r2SCAN gives CaAl2O4 (P21/m) a formation energy of -3.31 eV per atom. When CaAl2O4 (P21/c) is measured, the formation enthalpy is -2327 kJ/mol (298 K).
r2SCAN predicts that RhPt5 (P4/mmm) (no spin) has a formation energy of -0.01 eV per atom.